With MACE-MPA-0 (machine-learned potential), we obtain for Al1 Sc1 Se2 Te1 [#44] a mixing energy relative to Sc₂Se₂Te and Al₂Se₂Te in the Immm structure of 25.33 meV/atom.